Computed values

In₂Al₅P₄As₃ (R3m, No. 160) by HSE06 hybrid DFT => atomic volume 22.9 Å³/atom